Simulation summary

compound	system	method	remark	result
bare TiN(100) surface	reaction OctPO3H2 → C8H18O3P* + H* (by O-H scission, with the H going to the surface's N; OctPO3H2 = octylphosphonic acid), 1.78 nm² periodic slab model	RPBE//r2SCAN+rVV10	not checked against measurements	energy of the adsorbed products relative to the separated reactants -0.30 eV
aqueous cleavage of the B-O bond of [B(OH)2F-OSiH3]⁻ (a cluster model of borosilicate glass) by water (helped by H3PO4)	reactants plus 3 explicit H2O, etchant conc. 1 M, dissociative mechanism	PBE0-D3(BJ)/SMD//B3LYP-D4	this method missed its lab check	ΔG of the reactant complex vs. separated reactants (25 °C) -6.5 kJ/mol; Gibbs energy of the first transition state relative to the separated reactants (B-O breaks, 25 °C) 19.9 kJ/mol; free-energy change at 25 °C from the separated reactants to the intermediate with the bond broken and the site left vacant -11.4 kJ/mol; free energy of the second transition state (formation of the B–O bond) relative to the isolated reactants at 25 °C 21.5 kJ/mol; Gibbs free energy of the product complex relative to the separated reactants at 25 °C -0.3 kJ/mol